Computed values

| crystal | system | method | remark | lowest eigenvalue of the elastic dipole tensor in charge state -1, with the Fermi level at the VBM (positive for lattice expansion) [eV] | median eigenvalue of Pij for q = -1 and EF = Ev (positive = lattice expansion) [eV] | maximum eigenvalue of the elastic dipole tensor Pij for q = -1 and EF = E_VBM (positive = expansive) [eV] |
|---|---|---|---|---|---|---|
| monoclinic HfO2 | Ti replacing Hf (TiHf), lowest-energy structure taken separately for each charge | DFT-r2SCAN | the supercell may bias an open shell's anisotropy; not checked against measurements | -5.1 | -3.0 | 1.3 |